Computed values

Task: estimate the TASK on r2SCAN+rVV10 geometries result for substitutionally doped 2H-MoSe2 (P63/mmc, Re on Mo, site fraction 12.5%, N_Re = 2.0×10²¹ cm⁻³) (layered crystal in bulk form, neutral dopant superlattice, r2SCAN+rVV10 cell parameters of the undoped host, SOC excluded) (remark: the same calculation in HSE06 missed its lab check).
Answer: optical effective mass along the c axis (undoped host, rigid bands, same electron concentration) 1.29 mₑ and rigid-band optical mass m*_opt perpendicular to c of the undoped crystal at matched electron density 0.747 mₑ

Task: estimate the TASK on r2SCAN geometries result for InGaZnO4 (R3m) with Lu on 25% of the Zn sites (3.1×10²¹ cm⁻³) (crystal with Ga and Zn in separate layers, periodic array of neutral dopants, at the undoped r2SCAN lattice, no spin-orbit coupling) (remark: the same calculation in HSE06 missed its lab check).
Answer: optical effective mass along the c axis (undoped host, rigid bands, same electron concentration) 1.07 mₑ and rigid-band optical mass m*_opt perpendicular to c of the undoped crystal at matched electron density 0.549 mₑ